Calculated properties

Task: estimate the dielectric-dependent r2SCAN hybrid on r2SCAN geometries result for Cr on Si's site at the C core of the basal 90° Shockley partial in SiC [P63mc] (4H polytype, Burgers vector 1/3⟨1-100⟩, line along ⟨11-20⟩, glide plane (0001), core structure: glide set, with the single-period reconstruction, one defect per 12.3 Å of line) (remark: the same calculation in r2SCAN missed its lab check in Si).
Answer: Eb to the dislocation (q = 0, Eb > 0 attractive) 0.99 eV